DFT results

Compound, Symmetry, experimental value, Functional, Modulus of elasticity in shear [GPa], Modulus of elasticity [GPa], Poisson's ratio ν, Theoretical density [g/cc], B [GPa], Universal elastic anisotropy index
monoclinic phosphoric acid, P21/c, "density = 1.99 g/cm³ (monoclinic, single crystal, 298 K, X-ray lattice constants)", r2SCAN+rVV10, 14.4, 34.9, 0.21, 2.15, 18.6, 1.2
TiPd3Au4, Immm, -, r²SCAN, 47.8, 131, 0.37, 14.8, 167, 0.82
monoclinic La3AsO3, C2/m, -, r²SCAN, 30.9, 82.9, 0.34, 6.06, 87.4, 0.54
MoCoRh2, Cmcm, -, r²SCAN, 122, 316, 0.30, 11.2, 259, 0.22
tetragonal Y3Au2Zn, P4/mmm, -, r²SCAN, 36.0, 94.4, 0.31, 8.78, 82.7, 0.09
NASICON-type Na4Hf2Ge3O12, -, -, r²SCAN, 54.5, 138, 0.27, 4.96, 94.0, 0.30
tetragonal DyIr2Si2, P4/nmm, -, r²SCAN, 71.0, 190, 0.34, 12.1, 196, 0.02
monoclinic Ca2GaRuO6, P21/c, -, r²SCAN, 88.5, 229, 0.29, 5.18, 183, 0.08
rhombohedral ordered SrMg1.5Zn0.5, R-3m, -, r²SCAN, 17.6, 44.1, 0.25, 3.00, 29.2, 0.47
tetragonal HfZnGa6, P4/mmm, -, r²SCAN, 38.3, 101, 0.31, 8.21, 89.2, 0.13
orthorhombic BaEr2NiO5, Immm, -, r2SCAN+U, 80.8, 206, 0.27, 8.43, 151, 0.62
rhombohedral NaNdSe2, R-3m, -, r2SCAN+rVV10, 26.6, 65.6, 0.23, 5.02, 39.7, 0.41